Simulation summary

## La3CeO4Cl4 (P4mm)
r2SCAN+D3 results
largest atomic moment: 0.93 μB
magnetisation: 0.00 T
lead of parallel spins over the best other order: -2 meV per magnetic atom

## Sr2CoMnO6 (I4/mmm)
r2SCAN+U results
largest atomic moment: 2.75 μB
magnetisation: 0.71 T
size of the spin polarisation at Fermi level: 36 %
lead of parallel spins over the best other order: 31.8 meV per magnetic atom

## NaFePdF6 (P312)
DFT (r2SCAN) results
largest atomic moment: 4.02 μB
magnetisation: 0.00 T
lead of parallel spins over the best other order: -2 meV per magnetic atom

## Li3Tl2CuFe2Se6 (P2)
DFT (r2SCAN) results
largest atomic moment: 3.32 μB
magnetisation: 0.00 T

## Li8Fe3N6 (Ibam)
DFT (r2SCAN) results
largest atomic moment: 3.03 μB
magnetisation: 0.07 T
size of the spin polarisation at Fermi level: 3 %
lead of parallel spins over the best other order: -484.3 meV per magnetic atom

## Co3Pt4In (P4/mmm)
DFT (r2SCAN) results
largest atomic moment: 2.26 μB
magnetisation: 0.73 T
size of the spin polarisation at Fermi level: 45 %
lead of parallel spins over the best other order: 53 meV per magnetic atom

## copper iron disulfide (P1)
DFT (r2SCAN) results
largest atomic moment: 3.38 μB
magnetisation: 0.16 T
size of the spin polarisation at Fermi level: 19 %
lead of parallel spins over the best other order: -305 meV per magnetic atom
expt.: CuFeS2 (I-42d): ordered moment = 3.85 μB (for Fe)

## Nb3Mn (Pm-3n)
DFT-PBE results
largest atomic moment: 1.79 μB
magnetisation: 0.00 T
size of the spin polarisation at Fermi level: 0.0 %
lead of parallel spins over the best other order: -35 meV per magnetic atom